DFT results

| Formula | Symmetry | Method | Result |
|---|---|---|---|
| MgHf3N4 | Pm-3m, no. 221 | the Boltzmann equation for a metal (on r2SCAN's electron-phonon coupling, with PBEsol's spin-orbit correction) | electron MFP at 300 K (r²SCAN, incl. SOC correction if any) 7.9 nm; resistivity due to phonon scattering at 300 K, calculated with the r2SCAN functional and any correction for spin-orbit interaction 16.50 μΩ cm; r2SCAN resistivity of a square wire of width 8 nm at 300 K, including any spin-orbit correction 25.0 μΩ cm; electron Drude lifetime τ_D at T = 300 K from r2SCAN, with spin–orbit correction if any 6.6 fs; resistivity anisotropy ρ_max/ρ_min (r2SCAN, with any spin-orbit correction) 1.00; electrical resistivity due to phonon scattering at 300 K in the direction of highest conductivity (r²SCAN plus any spin-orbit coupling correction) 16.50 μΩ cm |
| Y3IrO | Cmcm | the Boltzmann equation for a metal (on r2SCAN's electron-phonon coupling, with PBEsol's spin-orbit correction) | electron MFP at 300 K (r²SCAN, incl. SOC correction if any) 4.0 nm; phonon-limited electrical resistivity at 300 K 94.05 μΩ cm; r2SCAN resistivity of a square wire of width 8 nm at 300 K, including any spin-orbit correction 79.0 μΩ cm; electron Drude lifetime τ_D at T = 300 K from r2SCAN, with spin–orbit correction if any 11.8 fs; resistivity anisotropy ρ_max/ρ_min (r2SCAN, with any spin-orbit correction) 4.41; electrical resistivity due to phonon scattering at 300 K in the direction of highest conductivity (r²SCAN plus any spin-orbit coupling correction) 63.47 μΩ cm |
| ScZr4N4 | I4/m, no. 87 | phonons alone in r2SCAN, at 300 K | electron MFP at 300 K (r²SCAN, incl. SOC correction if any) 5.0 nm; phonon-limited electrical resistivity at 300 K 34.95 μΩ cm |
| Hf6NiTe2 | P-62m, no. 189 | the Boltzmann equation for a metal (on r2SCAN's electron-phonon coupling, with PBEsol's spin-orbit correction) | electron MFP at 300 K (r²SCAN, incl. SOC correction if any) 5.3 nm; resistivity due to phonon scattering at 300 K, calculated with the r2SCAN functional and any correction for spin-orbit interaction 42.87 μΩ cm; r2SCAN resistivity of a square wire of width 8 nm at 300 K, including any spin-orbit correction 18.3 μΩ cm; electron Drude lifetime τ_D at T = 300 K from r2SCAN, with spin–orbit correction if any 13.1 fs; ρ_max/ρ_min over crystal directions 23.08; phonon-limited electrical resistivity at 300 K in the lowest-resistivity direction 15.53 μΩ cm |